Computed values

Formula	Symmetry	measured	Method	Remark	E_f [eV per atom]
cubic CsO4Cl	-	CsO4Cl (orthorhombic, Pnma): formation enthalpy -103.86 kcal/mol (298 K)	HSE06	-	-0.70
PbSr2S3	#164	-	LDA	doubtful: it includes the strain energy of another functional's geometry	-1.72
CuPtRuNb	#47	-	LDA	-	-0.34
CoFe3Ca2Si2P2	#5	-	GGA-PBEsol	-	-0.79
Bi2Sr5O2	#123	-	mBEEF	-	-1.86
ZnCo3	#187	-	RPA@PBEsol	doubtful: it includes the strain energy of another functional's geometry	0.00
In5As4Sb	#119	-	PET-OMat-S (machine-learned potential)	-	-0.20
Ir7Ga	Fm-3m	-	PBEsol+SOC	doubtful: it includes the strain energy of another functional's geometry	-0.08